Computed values

r2SCAN+rVV10//rev-vdW-DF2 gives SiH2CH3 adsorbed on Si-terminated tetragonal MoSi2(112) precovered with 6.5 Br per nm² (1.24 nm² cell) (remark: the same calculation in rev-vdW-DF2 missed its lab check on clean surfaces; the surface itself rearranges; the layer rearranges into a higher form than its reference, and a lower one may exist; the layer has a lower arrangement that the search missed) a formation energy referenced to gas-phase CH4, SiH4 and H2 of 0.07 eV and a shift in adsorption energy vs. the clean surface (positive if weaker) of 0.74 eV.